First-principles data

zinc-blende SeZn, C interstitial by DD-RSH-CAM → closest carbon–selenium distance, charge state +3 1.89 Å, closest carbon–selenium distance, charge state +2 1.84 Å, closest carbon–selenium distance, charge state +1 1.73 Å, closest carbon–selenium distance, charge state 0 1.80 Å, closest carbon–selenium distance, charge state -1 1.89 Å, closest carbon–selenium distance, charge state -2 1.93 Å
monoclinic As2Se3 (space group P21/c, No. 14), C interstitial by HSE06 → closest carbon–selenium distance, charge state +2 1.81 Å, closest carbon–selenium distance, charge state 0 1.77 Å, closest carbon–selenium distance, charge state -1 1.82 Å, closest carbon–arsenic distance, charge state -2 1.86 Å
2H-Se2W, C-for-W substitution by r²SCAN+rVV10 → closest carbon–selenium distance, charge state +1 1.95 Å, carbon displacement from the lattice site in the +1 charge state 1.31 Å, closest carbon–selenium distance, charge state -1 1.96 Å, carbon displacement from the lattice site in the -1 charge state 1.32 Å, closest carbon–selenium distance, charge state -2 1.97 Å, carbon displacement from the lattice site in the -2 charge state 1.51 Å